Simulation summary

| crystal | case | method | remark | adsorption energy E_ads (negative = bound) [eV] | ΔΔE_ads vs. clean surface (positive = weaker binding) [eV] |
|---|---|---|---|---|---|
| atomic I adsorbed on Si-terminated Mo3Si(110) precovered with 8.9 Si per nm² | A = 1.35 nm² | rev-vdW-DF2 | this method missed its lab check on clean surfaces | -2.49 | 0.07 |